Computed values

According to HSE06, the molybdenum-gallium pair (Mo$_\text{In}$–Ga$_\text{In}$) in bixbyite In$_2$O$_3$ [Ia$\bar{3}$] (ground-state configuration in each charge state) (remark: not checked against measurements) has a ΔE$_{form}$ at ε$_{vol}$ = -1.5% (hydrostatic), q = +3, E$_F$ at VBM of -98 meV, a ΔE$_{form}$ at ε$_{vol}$ = +1.5% (hydrostatic), q = +3, E$_F$ at VBM of 82 meV, a formation energy shift for q = +3 at E$_F$ = E$_V$ under -2% in-plane biaxial strain on (001), energetically preferred orientation of -57 meV, a formation energy shift for q = +3 at E$_F$ = E$_V$ under +2% in-plane biaxial strain on (001), energetically preferred orientation of 168 meV, a ΔE$_{form}$ (-1% strain, uniaxial stress ∥ [110], q = +3, E$_F$ at VBM, most stable orientation) of -49 meV and a ΔE$_{form}$ (+1% strain, uniaxial stress ∥ [110], q = +3, E$_F$ at VBM, most stable orientation) of -10 meV.
According to r2SCAN+rVV10, the reaction N (adatom) + P (top layer) → N (top layer) + P (adatom) (incorporation of an adatom) on clean InP (110) (surface supercell of 1.47 nm²) has a q$_{Bader}$(N adatom) of -1.57 e.
At the RPBE-D3//r2SCAN+rVV10 level, N2 adsorbed on bare hexagonal La2O3(0001) (coverage 0.83 per nm², intact) shows a binding energy to the surface (negative if bound) of -0.13 eV.
At the r²SCAN level, a near-interface Ge dangling-bond defect backed by one Ge and two Si at SiO$_2$ on relaxed Si$_{0.5}$Ge$_{0.5}$(001) (0.5 Å into the Si0.5Ge0.5 from interface 2, total charge 0, reaction: Ge• + H2 → Ge-H + H) (remark: one path at one site in one model; the same calculation in HSE06 missed its lab check) shows a reaction energy from isolated reactants to isolated products of 1.48 eV.
At the r2SCAN+rVV10 on rev-vdW-DF2 geometries level, an ordered monolayer of the sulfonic acid C18H38O3S (R-SO3H → RSO3* + ½ H2, R = octadecyl) on clean RuAl(110) surface (remark: not checked against measurements; r2SCAN+rVV10's magnetism here may be an artefact; a small difference, which magnifies errors) shows a reaction energy per additional molecule as coverage goes from 3.19 to 3.99 nm⁻² (negative if favourable) of -3.4 eV.
According to PBEsol on rescaled r2SCAN geometries, S trapped at a vacancy of Si in TiSi2 [Cmcm] (the lowest of the inequivalent Si sites, S next to 8 Si and 4 Ti, including the vacancy's formation, S taken from H2S with release of H2, removed Si referred to the pure element) (remark: not checked against measurements) has a solution energy E$_{sol}$ excluding zero-point energy of 1.04 eV and a solution energy E$_{sol}$ with r²SCAN ZPE of 0.95 eV.
According to r²SCAN, an Al atom inserted into amorphous La$_2$Hf$_2$O$_7$ (q = +3, ensemble mean over amorphous models, lowest-energy site in each) (remark: a learned potential made the glass) has a Bader partial charge of aluminum of 2.55 e and a total magnetic moment of 0.0 μB.
According to HSE06, oxygen-vacancy–fluorine complex near the interface of an amorphous ZrO$_2$ film on amorphous Al$_2$O$_3$ (d$_{int}$ = 0.1 Å (in a-Al$_2$O$_3$, from interface #1)) (remark: one site in one model; a metastable level; the glass itself may hold the carrier; the defect moves or rebonds away from this site; includes a wider rearrangement of the stack; this method missed its lab check) has a (+2/+1) charge transition level above the a-ZrO$_2$ VBM of 0.41 eV and a (+1/0) charge transition level above the a-ZrO$_2$ VBM of 4.61 eV.
At the G0W0@ωB97X-D3(BJ)//ωB97X-D3(BJ) level, gaseous GeBr2I2 (name: dibromodiiodogermane) shows a negative of the energy of occupied level 1 relative to vacuum, counted from the highest, degenerate levels grouped of 10.1 eV, a negative of the energy of occupied level 2 relative to vacuum, counted from the highest, degenerate levels grouped of 10.3 eV, a negative of the energy of occupied level 3 relative to vacuum, counted from the highest, degenerate levels grouped of 10.6 eV, a negative of the energy of occupied level 4 relative to vacuum, counted from the highest, degenerate levels grouped of 10.9 eV, a negative of the energy of occupied level 5 relative to vacuum, counted from the highest, degenerate levels grouped of 11.4 eV and a negative of the energy of occupied level 6 relative to vacuum, counted from the highest, degenerate levels grouped of 13.0 eV.
According to PBEsol on r2SCAN geometries, V dissolved in AuAl$_2$ intermetallic [Fm$\bar{3}$m] (chemical-potential range limited by precipitation of the pure elements or by vacancies forming spontaneously, without other compounds as competing phases) (remark: the same calculation in r2SCAN missed its lab check) has an equilibrium E$_a$ for Al-vacancy-assisted diffusion from the ground-state site, Au-rich of 2.18 eV and an activation energy for Al-vacancy-mediated diffusion at equilibrium under Al-rich conditions, referenced to the most stable site of 2.86 eV.
According to r²SCAN, the metal with the most spin at an O vacancy holding one H (charge 0; with one electron trapped on metals) in amorphous In-Ga-Zn-O (In:Ga:Zn = 1:3:2) (remark: not checked against measurements; a learned potential made the glass; this method's Ga and In couplings were 30 to 70% too small in two measured radicals; the isotropic part lacks core polarization; such forms are almost never the stable ones; some sites may ionize in a larger cell; some sites have a separate and much higher structure than the next lower charge's) has a mean ⁶⁹Ga Fermi-contact hyperfine coupling across 17 sites where that is Ga of 2155 MHz, an A$_{iso}$(⁶⁹Ga), minimum over 17 sites where that is Ga of 604 MHz, a most positive signed A$_{iso}$ of ⁶⁹Ga among 17 sites where that is Ga of 3920 MHz and a 1σ of the ⁶⁹Ga Fermi-contact hyperfine coupling across 17 sites where that is Ga of 932 MHz.
At the HISS level, the silicon-niobium pair (Si$_\text{Hf}$–Nb$_\text{Hf}$) in monoclinic HfO$_2$ [P2$_1$/c] (M$_{tot}$ = 2 μ_B at q = -1, M$_{tot}$ = 1 μ_B at q = -2, metastable state at q = -2) (remark: such values missed their lab check) shows a lattice relaxation energy in charge state -1, starting from the relaxed structure of charge state -2 of 1.03 eV, a HR factor, q = -1, starting at the q = -2 geometry of 28, an effective vibrational energy ħΩ of the charge -1 state along the -1/-2 configuration coordinate of 31 meV and an effective vibrational energy ħΩ of the charge -2 state along the -1/-2 configuration coordinate of 28 meV.
At the PBEsol ΔSCF on r2SCAN+rVV10 geometries level, a W atom (in F5W; bonded to 5 F, and to N of the surface) of the adsorbed product of the step WF6 → WF5* + F* on bare GaN(10-10) (coverage 1.01 per nm²) (remark: not checked against measurements; the product may have lower forms; less sure, as electrons probably drifted into a level that the hole pulls down; less sure for a transition metal in a compound) shows a tungsten 4f7/2 core-electron binding energy shift (ΔCEBE) from W bonded to 6 F in gaseous WF$_6$ of -4.39 eV.
According to PBEsol, Zn_2 supported on bare W$_2$N(001) with the tetragonal β-Mo$_2$N structure (putative global minimum, unreacted with the surface) (remark: the same calculation in r2SCAN+rVV10 missed its lab check; the surface is metastable, as it has a lower form) has an E$_b$ = [n E$_{adatom}$/slab − E$_{cluster}$/slab − (n − 1) E$_{slab}$]/n of -0.29 eV, an E_(N−1) + E$_1$ − E$_N$ (adsorbed clusters and isolated adatom) of -0.59 eV, an E$_f$/atom, referenced to the bulk metal of -0.14 eV and a per-atom atomisation energy of the adsorbed cluster into gas-phase atoms, leaving the clean slab of 1.72 eV.
According to r2SCAN+rVV10 with HSE06 band edges, Re on Ge's site in cristobalite-like GeSe2 [I-42d] (with chemical potentials relative to the elements of 0 eV for Re and 0 eV for Ge) (remark: an unsure finite-size correction; not checked against measurements) has a formation energy at the VBM for charge state -5 of 12.70 eV.
According to r²SCAN, Al substituting for Cu at the Σ5 (310)[001] symmetric tilt grain boundary in θ-CuAl2 (segregant areal density 1.1 nm^-2) (remark: may include another fault beside the boundary; the solute's site lies off the boundary plane) has a shortest Al–Cu interatomic distance of 2.32 Å, a shortest aluminum-aluminum distance of 2.56 Å, a Bader charge of the Al solute of 0.64 e and an additional expansion perpendicular to the boundary plane vs. the clean boundary of 0.05 Å.
According to r2SCAN on r2SCAN+rVV10 geometries, a Si atom (bonded to 3 C and N; one of 2 alike) of intact adsorbed SiMe3(NHSiMe3) on bare Si0.5Ge0.5(100), with buckled dimers (p(2×2)) (coverage 0.82 per nm²) (remark: one random arrangement of the alloy) has a Bader charge on Si in the ground state of 2.83 e, a net Bader charge of the core-ionized silicon atom, core-hole charge included of 1.96 e, a ΔN$_{Bader}$ of the adsorbate (core-hole state minus ground state, overestimates charge transfer) of 0.17 and a spread of initial-state Si 2p3/2 binding-energy shifts over like sites (maximum minus minimum) of 0.11 eV.
At the ωB97M-V//ωB97X-D3(BJ) level, the reactant complex of the gas-phase oxidative addition MoCp2 + GeH4 → MoH(GeH3)Cp2 (total spin 1) (remark: not checked against measurements) shows a H$_{rel}$ (298 K, separated reactants as zero) of -9.9 kJ mol⁻¹.
At the r2SCAN+rVV10//rev-vdW-DF2 level, the reaction Rh(C2H4)2(acac)* → Rh(C2H4)(acac)* + C2H4* on Rh(211) precovered with 7.3 CO per nm² (1.78 nm² cell, acac: acetylacetonate) (remark: the same calculation in rev-vdW-DF2 missed its lab check on clean surfaces' barriers; the barrier may be far too high, as the path may not begin at the reactant's lowest pose; a lower path may have been missed; DFT didn't follow the whole path; the slab's lower magnetic state isn't used) shows an activation barrier relative to the adsorbed reactant of 1.06 eV and an energy of the activated complex relative to the reactant in the gas phase of -1.05 eV.
According to r2SCAN+rVV10, a single W adatom on Mg-substituted Mo(110) (Mg in 1/4 of the top layer) (remark: the added element's arrangement is assumed) has a ΔE for adatom–surface atom exchange of -2.258 eV.
According to r²SCAN, polar o-HfO$_2$ with 6.25% of the cations replaced by Y and 1.56% of the O sites left vacant as compensation ((001) film with ε$_{xx}$ = ε$_{yy}$ = -3% in the film plane, one Hf$_{30}$Y$_2$O$_{63}$ SQS supercell, all polar units switched together via the tetragonal phase) (remark: not checked against measurements) has an energy barrier for polarization reversal of 70.9 meV per formula unit, an energy of the switched state relative to the initial state, with the dopant sites unchanged of 22.0 meV per formula unit and a spontaneous polarization P$_s$ (half the switched charge along c) of 56.0 μC cm⁻².
According to r2SCAN on HSE06 geometries, Al on Si's site next to a vacancy of O in ZrSiO4 [I41/amd] (charge 0, spin 1/2, about Cs symmetry, nucleus: Zr with 8 O at 2.12 to 2.28 Å, 3.63 Å from the atom with the most spin) (remark: the isotropic part is numerically unsure by about 3 MHz; the isotropic part lacks core polarization; in a test radical the isotropic part was over 25% off the all-electron value) has a ⁹¹Zr Fermi contact term A$_{iso}$ of -13.3 MHz.
According to optB88-vdW//rev-vdW-DF2, Ru(tmm)(CO)$_3$* → Ru(CO)$_3$* + tmm* on Ru(10$\bar{1}$5) carrying 8.9 O per 100 Å² (1.69 nm² cell, tmm: trimethylenemethane) (remark: the same calculation in rev-vdW-DF2 missed its lab check on clean surfaces' barriers; the layer has a lower arrangement that the search missed; the layer rearranges into a higher form than its reference, and a lower one may exist; the search may have missed a lower arrangement of the layer; the clean surface's value is doubtful) has a change in apparent activation energy relative to the clean surface, both measured from the gas phase of 2.57 eV.
At the r²SCAN level, an O atom (bonded to 3 Ga; 2.65 Å from the defect) at an O vacancy with one H 2.3 Å away (charge -1; as H on metal; the missing O was bonded to 3 Ga; the metals nearest to the vacant site are Ga at 1.0 Å, Ga at 1.7 Å, Ga at 3.0 Å, Ga at 3.5 Å and Ga at 3.6 Å) in am-Ga$_2$O$_3$ (remark: such values missed their lab check; a learned potential made the glass; metals trap two of the electrons; includes a lasting rearrangement of the glass) shows a C_Q(¹⁷O) of 6.18 MHz and an asymmetry parameter η of the electric field gradient tensor of 0.21.
At the HSE06-D3(BJ)//r2SCAN+rVV10 with a ωB97M-V cluster correction level, the etch step (*N)2(*NH)SiF + HF(g) + HF(g) → (*N)(*NH)SiF2 + *NH + HF(g) (HF breaking the Si-N back bond (to *N), with a second HF as the proton's relay) on F/NH-terminated β-Si$_3$N$_4$(0001) (6.0 F/nm², 6.0 NH/nm²) (in-plane cell area of 1.50 nm²) (remark: not checked against measurements; a better way to the gas may need less; the product has a lower form) shows a desorption energy E$_{des}$ of the volatile product of 0.30 eV.
According to rev-vdW-DF2//r2SCAN+rVV10, the etch step (*Ge)2GeF2 + HF(g) + HF(g) → (*Ge)GeF3 + *GeH + HF(g) (HF breaking the Ge-Ge back bond, with a second HF as the proton's relay; once the site has reacted with 1 HF) on Ge(100)-(2×1), with one H on each dimer atom (1.28 nm² cell) (remark: not checked against measurements) has a simultaneous adsorption energy of both reactant molecules (below zero when bound) of -0.87 eV, a reaction energy from separated reactants to separated products of 0.00 eV, a ΔE (separated reactants → adsorbed products) of -0.27 eV and a desorption energy E$_{des}$ of the volatile product of 0.27 eV.
According to DD-PBE0 on HSE06 geometries, the copper-nitrogen pair (Cu$_\text{i}$–N$_\text{O}$) in sapphire (Al$_2$O$_3$) (charge +3, spin 3/2, about C1 symmetry, nucleus: O with 4 Al at 1.89 to 2.17 Å and 1 Cu at 1.93 Å, 2.75 Å from the atom with the most spin) has an isotropic hyperfine interaction with the oxygen-17 nucleus of -15.5 MHz, an electron–nuclear dipolar coupling constant T for ¹⁷O (A∥ = A$_{iso}$ + 2T) of -8.86 MHz and a N↑ − N↓ in the atom's Voronoi cell of 0.147 electrons.
At the LC-ωPBE-D3(BJ)/SMD//B3LYP-D4 with no outer waters level, the aqueous equilibrium [Pd(C3H4N2)(H2O)3]²⁺ + C3H4N2 ⇌ [Pd(C3H4N2)2(H2O)2]²⁺ + H2O (ligand, in any protonation state: pyrazole) (remark: the same calculation in ωB97M-V/SMD missed its lab check; the method's mean absolute error on like measurements is 10.4 log units) shows a base-10 logarithm of the binding constant K at 25 °C of 10.6.
According to ωB97M-V/SMD//B3LYP-D4, the aqueous SiF$_3$-Ge(SiH$_3$)$_3$ + F⁻ reaction (Si–Ge cleavage, SiGe cluster model) (3 additional explicit water molecules, 1 M etchant, associative mechanism) (remark: this method missed its lab check; in ωB97M-V/SMD it lies below a neighboring minimum, so is no barrier from that side) has a ΔG(TS4) vs. separated reactants (H transfer, 25 °C) of -17.9 kJ mol⁻¹.
According to PBEsol, the band of the rock of CH3 bonded to Al (mixed with the rock of CH3 bonded to Ga; the highest in wavenumber of 4 such; one mode per cell) at the reacting site before the step AlMe2* → AlMe* + Me* (earlier: AlMe3 monomer dissociates at its bond to Me) on pristine amorphous InGaZnO$_4$ (simulation cell of 1.2 nm²) (remark: such values missed their lab check in r2SCAN+rVV10; one small patch, and a learned potential made the glass) has a vibrational frequency in the harmonic approximation of 716 cm^-1.
According to r²SCAN, a free-standing 0.95 nm thick (110) film of ScAl [Pm-3m] (4 atomic layers, 300 K, current along [001], by projection on atomic spheres) has a fraction of the ballistic conductance carried by layer 1 from the top (Al/Sc) of 25.8 %, a fraction of the ballistic conductance carried by layer 2 from the top (Al/Sc) of 24.3 %, a fraction of the ballistic conductance carried by layer 3 from the top (Al/Sc) of 24.2 % and a fraction of the ballistic conductance carried by layer 4 from the top (Al/Sc) of 25.7 %.
According to PBEsol, Pca2₁ Hf$_{0.75}$Zr$_{0.25}$O$_2$ with 3.12% Si on the cation sites (cell relaxed to zero stress, single Hf$_{23}$Zr$_8$SiO$_{64}$ SQS, all units switched together via the tetragonal structure) (remark: the same calculation in r2SCAN+rVV10 missed its lab check; the tetragonal structure is distorted; real films switch at far lower fields) has an intrinsic E$_c$ from the steepest slope of the path (forward) of 12.8 MV/cm and a backward-switching intrinsic E$_c$, from the steepest gradient of the energy–polarization path of 11.5 MV/cm.